Calculations on NiZn3 in I4/mmm (on the lattice of NiAu3) with r2SCAN yield a mean nearest-neighbour (NN) spacing of 2.810 Å and an avg. NN distance at the Zn site (12 neighbors) of 2.818 Å.